We ran DFT (r2SCAN) on substitutional Mo on Si sites at the (110) twin boundary of MnP-type NiSi (Si-site substitution, d = 1.9 Å from the GB plane, GB area per solute 0.68 nm²) (remark: not checked against measurements) and found that its segregation energy from a substitutional site in bulk NiSi (negative if bound) is -0.57 eV. When one Xe atom in low-density amorphous SiO$_{2}$ is calculated with transition-state theory on rev-vdW-DF2 on r2SCAN+rVV10 geometries (remark: not checked against measurements; the glass is a bond-switching model; uncertain by an order of magnitude or more; a real film may be far more permeable; in some cells the top is approximate, as no saddle converged), the log10 of the permeability in mol/(m s Pa) (dilute gas, 200 °C, median over 5 cells) is -19.7, the log10 of the permeability in mol/(m s Pa) (dilute gas, 400 °C, median over 5 cells) is -18.0 and the log10 of the permeability in mol/(m s Pa) (dilute gas, 900 °C, median over 5 cells) is -16.3.